DFT results

orthorhombic Na$_{3}$VS$_{2}$Se$_{2}$ in Cmm2 by r²SCAN (remark: without LO-TO splitting) → highest zone-center phonon frequency 486 cm-1